Computed values

Rb2KTaNb2O9 (P3m1) / GGA-PBEsol / static dielectric constant κ 44